{"compound": "Rb2TeBr5Cl", "space_group": "#79", "method": "rev-vdW-DF2", "remark": "doubtful: it includes the strain energy of another functional's geometry", "energy of mixing from Rb2TeBr6 and Rb2TeCl6 in the I4/m structure [meV/atom]": 4.110}